compound	space group	case	functional	defect formation energy [eV]
CdHgZn3Te5	Cm	neutral Hg interstitial, 30-atom cell, from the pure elements	r2SCAN+D4	1.79